cobalt aluminide (Pm-3m), randomly placed Al atoms on Co sites, 12% Co-site defects, equivalent to 6.1 in every 100 lattice sites, spins initialized ferromagnetically by PBEsol -> density of states at the Fermi level 0.53 states/(eV atom)
reaction cyclo[CCHCHCHCH]* → cyclo[CCCHCHCH]* + H* on Al-terminated Ni₂Al₃(10-11) by r2SCAN+rVV10//rev-vdW-DF2 (remark: not checked against measurements) -> reaction energy with each species adsorbed separately -0.53 eV
dimolybdenum carbide (Pbcn), dissolved Os, chemical-potential range limited by precipitation of the pure elements or by vacancies forming spontaneously, without other compounds as competing phases by r2SCAN (remark: not checked against measurements) -> activation energy for interstitial diffusion at equilibrium under Mo-rich conditions, referenced to the most stable site 5.60 eV, activation energy for interstitial diffusion at equilibrium under C-rich conditions, referenced to the most stable site 5.85 eV
θ-aluminium oxide, complex formed by a Ga dopant on an Al site and a N dopant on an O site, most stable geometry for each charge state by DD-r2SCAN (remark: not checked against measurements) -> ΔV_rel (q = -1, E_F = E_V) 5.8 Å³, relaxation volume of the defect with charge -1, electron chemical potential at the CBM -1.4 Å³, strain derivative of the defect formation energy, dE_f/dε, for biaxial tension in the (001) plane, q = -1, E_F at the VBM -126 meV/%, formation energy strain slope, uniaxial tension ∥ [100], q = -1, E_F − E_VBM = 0 -40 meV/%
amorphous Y2Si2O7, one He atom, at one cell's lowest site, centred 2.51 Å from the nearest atom of the undisturbed glass, closest contact He to O 2.54 Å by rev-vdW-DF2 on r2SCAN+rVV10 geometries (remark: not checked against measurements; a learned potential made the glass) -> incorporation energy E_inc (free-gas reference, negative means bound) 0.08 eV
bare Pt(100) slab, recoil ejection of Pt from the surface, single trajectory, 7.418 eV recoil of the topmost Pt atom along the outward surface normal, 8 Pt–Pt bonds to the substrate, cell area 1.23 nm², T = 0 K by r2SCAN molecular dynamics -> kinetic energy of the platinum atom's motion normal to the surface at 21.64 fs into the trajectory 6.73 eV, kinetic energy of the platinum atom's motion normal to the surface at 39.55 fs into the trajectory 5.84 eV, kinetic energy of the platinum atom's motion normal to the surface at 63.12 fs into the trajectory 4.55 eV, kinetic energy of the platinum atom's motion normal to the surface at 85.58 fs into the trajectory 3.37 eV, kinetic energy of the platinum atom's motion normal to the surface at 118.26 fs into the trajectory 2.05 eV, kinetic energy of the platinum atom's motion normal to the surface at 160.26 fs into the trajectory 1.13 eV
neutral aqueous hydrolysis of Sn(OH)F₂–OSn(OH)₃ (a cluster mimicking SnO₂) at the Sn–O bond, 3 extra explicit H2O, pure water, hydrolysis reaction by ωB97M-V/C-PCM//B3LYP-D4 (remark: this method missed its lab check; the metal has fewer neighbors than in many solids, so may react far more easily than its film; the metal may hold too few waters; ωB97M-V's barriers on metals are below measured ones; forms with a further bridge, which can be much lower, were left out) -> ΔG‡ at 25 °C (maximum rise in G from the reactants or any prior minimum) 53.7 kJ/mol, log10 of the pseudo-first-order Eyring rate constant per bond in s⁻¹ at 25 °C in pure water 3.4
Si–H bond-breaking reaction of the model silicon cluster Si(SiH₃)F₂-H with NH₂O⁻ in water, 3 additional explicit water molecules, 1 M etchant, associative mechanism by LC-ωPBE-D3(BJ)/SMD//B3LYP-D4 (remark: this method missed its lab check) -> effective activation Gibbs energy at 25 °C (maximum rise above the lowest preceding minimum, reactants and off-path minima included) 58.0 kJ/mol, log₁₀(k_TST/s⁻¹) per bond (25 °C, [etchant] = 1 M) 2.6